Simulation summary

Task: estimate the optB88-vdW result for Sc₄ZrFe₅ (P4/mmm) (at 6 GPa) (remark: doubtful).
Answer: spin polarization around the Fermi energy -49.92 %

Q: What does PBEsol give for ThBi (R-3m) (+2% uniaxial strain along [0001])?
A: The average lateral strain is -0.883 %.

Q: What does rMS-RPBEl give for Sn₂ZrSe₅Te (P3m1)?
A: The density of states within about 0.2 eV of the Fermi energy is 0.151 states/eV per atom.

Q: What does r2SCAN give for Nb₂MoRu (Fm-3m)?
A: The density of states within about 0.2 eV of the Fermi energy is 0.454 states/eV per atom, the G_VRH is 108.7 GPa, the Young's modulus (Voigt–Reuss–Hill average) is 283.4 GPa, the second-order elastic constant C11 is 453.5 GPa, the second-order elastic constant C12 is 133.5 GPa and the second-order elastic constant C44 is 83.56 GPa.

Q: What does PBEsol give for TaCo₃Al₂ (P4/mmm)?
A: The B_0 is 211 GPa.

Task: estimate the PBEsol+SOC result for Gd₂Si₂O₇ (C2/m).
Answer: magnetic moment per atom 1.3 μ_B/atom

Q: What does MACE-MPA-0 (machine-learned potential) give for TiPdSi₂ (P4/mmm) (+1% biaxial strain in the (001) plane)?
A: The strain energy E_s is 1.233 meV per atom and the average in-plane stress (tensile positive) is 1.364 GPa.

Q: What does WC give for MnTi₂Se₄ (C2/m) (spins parallel)?
A: The magnetic moment per atom is 0.5 μ_B/atom.